DFT results

We ran r2SCAN ΔSCF on r2SCAN+rVV10 geometries on a surface O atom (bonded to H and 3 Hf; 3.3 Å below the adsorbate-free surface's top heavy atom) beside reacted HBr (split into Br (on Hf) and H (on O)) on non-crystalline HfO₂ carrying 6.7 fluorine atoms per nm² of surface (surface concentration Γ = 0.84 nm⁻²) (remark: its lab check passed, but had no case like this; one small patch, and a learned potential made the glass; the surface is metastable, as it has a lower form; other products may be lower) and found that its E_B(O 1s) (adsorbate-free surface E_vac = 0, calibrated to one experimental line) is 537.99 eV, its oxygen 1s core-electron binding energy shift (ΔCEBE) from the same level in the substrate is 2.36 eV, its ΔBE_initial(O 1s) vs. substrate peak is 1.36 eV and its relaxation contribution to the O 1s chemical shift with respect to the substrate peak is 1.00 eV.